Calculated properties

Formula, Symmetry, System, Theory, Energy measured from that of the Pm ordering with an unlike-pair fraction of 56% [meV/atom]
Zn2SeTe, Pm, "Pm ordering, 44% unlike pairs", GGA-PBEsol, 6.381
Ga2PAs, Pm, "Pm ordering, 44% unlike pairs", LDA, 2.681
SnSiGe2, Pm, -, PET-MAD-S 1.6 (machine-learned potential), 10.73